ScGa$_2$In$_3$N$_6$ (C2/m), +3% axial strain along [001] at fixed cross-section by PBEsol → E(ε) − E(0) 10.91 meV/atom, uniaxial normal stress (compression negative) 10.27 GPa
In6TeSSe4, two-dimensional (2D) nanosheet, uniaxial strain εyy = +0.8%, y in-plane and ⊥ shortest lattice vector by r²SCAN → E(ε) − E(0) 0.346 meV/atom, uniaxial stress as force per unit width (positive for tension) 0.414 N/m
MnSnO$_3$ (R3c), biaxially strained by +1% in the (0001) plane by SevenNet-l3i5 (machine-learned potential) → E(ε) − E(0) 2.083 meV/atom, ⟨σ$_∥$⟩ (tension positive) 2.706 GPa
Ti$_2$SiGeO$_8$ (Imm2), biaxially strained by -1% in the (001) plane by PET-OMat-S (machine-learned potential) → E(ε) − E(0) 2.029 meV/atom, ⟨σ$_∥$⟩ (tension positive) -3.425 GPa
tetragonal BaTiO$_3$ (P4mm), uniaxial strain ∥ [001]: +1.6% by rigid-ion Morse (force field) (remark: doubtful) → E(ε) − E(0) 1.308 meV/atom, uniaxial normal stress (compression negative) 2.000 GPa
MgZn$_2$O$_3$ (P3m1), biaxially strained by -1.2% in the (0001) plane by rigid-ion Morse (force field) → E(ε) − E(0) 1.882 meV/atom, ⟨σ$_∥$⟩ (tension positive) -2.179 GPa
Mn$_2$GeMoO$_7$ (Cm), biaxially strained by -3% in the (001) plane by PET-OMat-S (machine-learned potential) → E(ε) − E(0) 11.85 meV/atom, ⟨σ$_∥$⟩ (tension positive) -4.583 GPa
gamma-Mg$_2$GeO$_4$, ε$_{biax}$ = +2% in the (110) plane, all other strains zero by PET-MAD-S 1.6+D3(BJ) (machine-learned potential) → E(ε) − E(0) 9.902 meV/atom, ⟨σ$_∥$⟩ (tension positive) 7.680 GPa
WSeTe, isolated sheet, biaxial strain ε$_∥$ = +1% by PBEsol → E(ε) − E(0) 2.431 meV/atom, average in-plane stress σ$_{2D}$ (+ tensile, − compressive) 1.266 N/m
In4Al4P4Sb3As (R3m), -0.5% biaxial strain in the (0001) plane by PBE → E(ε) − E(0) 0.529 meV/atom, ⟨σ$_∥$⟩ (tension positive) -0.626 GPa
Pb$_5$STe$_4$ (I4/mmm), biaxially strained by -1% in the (001) plane by PBEsol → E(ε) − E(0) 2.741 meV/atom, ⟨σ$_∥$⟩ (tension positive) -1.382 GPa
double perovskite Cs$_2$AgAsCl$_6$, +2.4% axial strain along [001] at fixed cross-section by PET-MAD-S 1.6 (machine-learned potential) → E(ε) − E(0) 2.220 meV/atom, uniaxial normal stress (compression negative) 0.988 GPa
Mo$_3$WS$_8$ (Imm2), biaxially strained by +1% in the (010) plane by PET-OMAD-S+D3(BJ) (machine-learned potential) → E(ε) − E(0) 3.050 meV/atom, ⟨σ$_∥$⟩ (tension positive) 2.948 GPa
Co$_2$PtNi (C2/m), biaxially strained by +3.6% in the (001) plane by MACE-MPA-0 (machine-learned potential) → E(ε) − E(0) 28.12 meV/atom, ⟨σ$_∥$⟩ (tension positive) 9.361 GPa
W4S7Se (P3m1), -0.5% biaxial strain in the (0001) plane by PET-MAD-S 1.6+D3(BJ) (machine-learned potential) → E(ε) − E(0) 0.928 meV/atom, ⟨σ$_∥$⟩ (tension positive) -1.619 GPa
Ba$_2$ZrTiO$_6$ (P4/mmm), uniaxial strain ∥ [001]: -0.5% by rigid-ion Morse (force field) → E(ε) − E(0) 0.275 meV/atom, uniaxial normal stress (compression negative) -1.281 GPa
W2MoO9 (P-3m1), +1.5% uniaxial strain along [0001] by r²SCAN → E(ε) − E(0) 1.810 meV/atom, uniaxial normal stress (compression negative) 2.985 GPa
GeSi$_2$O$_6$ (C222), biaxially strained by +0.75% in the (001) plane by PBE → E(ε) − E(0) 0.554 meV/atom, ⟨σ$_∥$⟩ (tension positive) 0.880 GPa
TaNbW5Mo (R3m), +0.8% biaxial strain in the (0001) plane by SevenNet-l3i5 (machine-learned potential) → E(ε) − E(0) 2.122 meV/atom, ⟨σ$_∥$⟩ (tension positive) 2.576 GPa
SnSi$_4$ (Cm), ε$_{biax}$ = +1% in the (010) plane, all other strains zero by PBE → E(ε) − E(0) 2.628 meV/atom, ⟨σ$_∥$⟩ (tension positive) 1.781 GPa
delafossite AgTaN$_2$ (R$\bar{3}$m), biaxially strained by +1% in the (11$\bar{2}$0) plane by PET-MAD-S 1.6 (machine-learned potential) → E(ε) − E(0) 3.360 meV/atom, ⟨σ$_∥$⟩ (tension positive) 3.950 GPa
RuFe$_3$Si$_4$ (R3), ε$_{biax}$ = +1% in the (0001) plane, all other strains zero by PBEsol → E(ε) − E(0) 3.709 meV/atom, ⟨σ$_∥$⟩ (tension positive) 5.279 GPa
La$_3$Si$_2$ (P4/mbm), biaxially strained by -1.6% in the (001) plane by SevenNet-l3i5 (machine-learned potential) → E(ε) − E(0) 4.208 meV/atom, ⟨σ$_∥$⟩ (tension positive) -1.520 GPa
SnO, isolated sheet, biaxial strain ε$_∥$ = +1.2% by MACE-MPA-0 (machine-learned potential) → E(ε) − E(0) 1.691 meV/atom, average in-plane stress σ$_{2D}$ (+ tensile, − compressive) 0.601 N/m